Computed values

Calculations on Y3Pt5Si (No. 74) with DFT (r2SCAN) yield a colour CIELAB (L*) of 75, a colour CIELAB (a*) of 1, a colour CIELAB (b*) of 5 and a colour CIELAB (C*) of 5.
Calculations on C26H34Cl2N6O4 (P-1) with r²SCAN+rVV10 yield a mean Bader charge (C) of 0.18 e, a mean Bader charge (H) of 0.28 e, a mean Bader charge (O) of -1.25 e, a mean Bader charge (N) of -1.26 e and a mean Bader charge (Cl) of -0.77 e.
Calculations on cubic antiperovskite Ca3AsN with GW (G0W0@r²SCAN) yield a theoretical band gap of 1.97 eV.
With r²SCAN+rVV10, we obtain for C4H12O14P2Zn (P-1) an electrons per atom (filled shells, Zn 3d) of 10, a band centre from the valence band top (filled shells, Zn 3d) of -3.08 eV, an electrons per atom (filled shells, H 1s) of 0.5, a band centre from the valence band top (filled shells, H 1s) of -6.14 eV, an electrons per atom (filled shells, C 2p) of 2.2 and a band centre from the valence band top (filled shells, C 2p) of -5.59 eV.